Simulation summary

DFT-PBEsol gives the band of the Si-O stretch of O bonded to Hf and Si (the lower in wavenumber of 2 such; one mode per cell) at the reacting site after the step O-H* + O-Hf(NEtMe)3* → (O)2Hf(NEtMe)2* + HNEtMe (earlier: Hf(NEtMe)4 binds at O-H and loses NEtMe as HNEtMe) on amorphous SiO2 with 4.1 OH per nm² (1.5 nm² cell) (remark: one small patch, and a learned potential made the glass; the product may have lower forms) an average bond length for the stretching mode of 1.623 angstrom.
r²SCAN+rVV10 predicts that the band of the Ge-H stretch of GeH bonded to three Si (one mode per cell) at the reacting site after the step AsH3(g) → AsH2* + H* (at the two atoms of one dimer (bare Si and bare Ge)) on clean 2×1-reconstructed Si(001) surface (cell area 2.4 nm²) (remark: the product may have lower forms) has an average bond length for the stretching mode of 1.537 angstrom and a k∥ (Cartesian, interatomic, along the bond) of 15.3 eV/Å².